Task: estimate the r2SCAN+rVV10 result for the reaction P(SiH3)3(g) + Cl* → P(SiH3)2* + SiH3Cl(g) (exchange with a surface group; the two bonds swap partners) at a surface Si atom on Cl-covered Si(001)-2×1 (2.36 nm² cell).
Answer: length of the newly formed P–Si bond in the product 2.26 Å